Computed values

Within DFT (PBEsol), a Ni₂AuSn₂(112̄0) slab (P3m1, no. 156) (slab thickness = 4.3 Å) is found to have an E_vac − EF of 4.57 eV.